Computed values

- hexagonal lanthanum oxide, (N_O + H_i) complex, charge +1, spin 1/2, on the O site with 6 La at a mean 2.73 Å, about C1 symmetry, nucleus: La with 6 O at 2.30 to 2.78 Å and 1 N at 2.78 Å, 2.78 Å from the atom with the most spin: HSE06 (remark: this charge is never the stable one; the isotropic part lacks core polarization) isotropic hyperfine constant a_iso of ¹³⁹La 14.5 MHz, ¹³⁹La dipolar hyperfine term A_dip (A∥ = A_iso + 2A_dip) 19.7 MHz